At the r2SCAN level, HfTcCoSn in F4̄3m shows an average Bader charge of Hf of 1.47 e, an average Bader charge of Tc of -0.99 e, an average Bader charge of Co of -0.58 e and an average Bader charge of Sn of 0.10 e.
According to r²SCAN+rVV10, NaRe₂O₂Cl₆ in Immm has a reflectance at a wavelength of 450 nm of 31 %, a reflectance at a wavelength of 550 nm of 39 %, a reflectance at a wavelength of 633 nm of 44 % and a reflectance at a wavelength of 650 nm of 44 %.
At the r2SCAN level, Pd₂AgGa₆ in C2/m shows an elastic constant C44 of 22.4 GPa, an elastic constant C55 of 44.9 GPa, an elastic constant C66 of 49.2 GPa, an elastic constant C15 of -49.1 GPa, an elastic constant C25 of -5.1 GPa and an elastic constant C35 of -27.7 GPa.
According to r2SCAN, Ti₂AgZn₃ in P4/mmm has a plasma frequency of 4.36 eV, a root-mean-square Fermi velocity of 5.05 ×10⁵ m/s, a ρ·λ of 13.9 ×10⁻¹⁶ Ω m², a min. plasma freq. of 2.94 eV, a maximum plasma frequency of 4.92 eV and a resistivity–mean free path product along the best axis of 11.2 ×10⁻¹⁶ Ω m².
According to r2SCAN, Ag₇Zn₅ in C2/m has an Ag 4d orbital occupancy per atom of 9.9, a barycentre of the filled part of the Ag 4d band referenced to the Fermi energy of -5.14 eV, a Zn 3d orbital occupancy per atom of 10 and a barycentre of the filled part of the Zn 3d band referenced to the Fermi energy of -7.81 eV.
At the r²SCAN+rVV10 level, KLiInBr3 in P21/m shows a minimum Li–Br interatomic distance of 2.47 Å, a minimum In–Br interatomic distance of 2.93 Å and a minimum K–Br interatomic distance of 3.23 Å.
According to r2SCAN, CuScSnSe2S in Cmcm has an electric field gradient V_zz at Cu of 0.36 ×10²¹ V/m², a Cu quadrupolar asymmetry parameter η_Q of 0.72, a magnitude of the Cu quadrupole coupling constant of 1.90 MHz, a highest Cu NQR frequency of 1.03 MHz, an electric field gradient V_zz at Sc of -0.99 ×10²¹ V/m² and a Sc quadrupolar asymmetry parameter η_Q of 0.51.
According to r²SCAN+rVV10, Bi₃PoCl₇ in P3m1 has an E_above_hull of 50 meV per atom, an atomization energy per atom of 2.78 eV/atom, a volumetric mass density of 4.96 g/cm^3 and a DFT+SOC formation energy of -0.930 eV/atom.
According to r2SCAN, LiRaH3 in Pm-3m has an energy spacing of the two uppermost valence bands of 1.30 eV.
At the r²SCAN+rVV10 level, Ag2PuBr8 in C2/m shows an effective electron mass at 5° to the c direction of 4.2 m_0.
According to r²SCAN+rVV10, ordered Ba₀.₂₅Ca₀.₇₅Se in P6₃/mmc has a G-modulus of 31.5 GPa, a Young's modulus of elasticity of 78.0 GPa, a Poisson's ratio ν of 0.24, a volumetric mass density of 4.25 g/cm^3, a modulus of hydrostatic compression of 49.4 GPa and a universal anisotropy index A^U of 0.12.
According to r2SCAN, CaRhGe3 in Cmmm has a Rh 4d orbital occupancy per atom of 8.5, a barycentre of the filled part of the Rh 4d band referenced to the Fermi energy of -2.98 eV, a Ge 4s orbital occupancy per atom of 1.5, a barycentre of the filled part of the Ge 4s band referenced to the Fermi energy of -8.77 eV, a Ge 4p orbital occupancy per atom of 2.9 and a barycentre of the filled part of the Ge 4p band referenced to the Fermi energy of -3.23 eV.
According to r²SCAN+rVV10, C₆H₁₇GeN₃S₃ in P1̄ has an electron effective mass for density of states calculations of 3.4 m_0, an electron effective density of states (Nc) at 300 K of 1.6e+20 cm^-3, an E_CB2 − E_CB1 of 0.46 eV, a hole mass of 5.4 m_0, a density of states effective mass of holes of 5.3 m_0 and a N_v at 300 K of 3e+20 cm^-3.
According to HSE06, Ba₂HOI in C2/m has a theoretical band gap of 4.13 eV.
At the r2SCAN level, YHgPb₂ in P4/mmm shows an electric field gradient V_zz at Y of -0.30 ×10²¹ V/m², an Y quadrupolar asymmetry parameter η_Q of 0.00, an electric field gradient V_zz at Pb of 50.6 ×10²¹ V/m² and a Pb quadrupolar asymmetry parameter η_Q of 0.16.
At the r²SCAN+rVV10 level, (C₂H₆OS)(CH₂Cl₂) in P1̄ shows an average Bader charge of C of -0.08 e, an average Bader charge of H of 0.10 e, an average Bader charge of O of -1.35 e, an average Bader charge of S of 1.32 e and an average Bader charge of Cl of -0.26 e.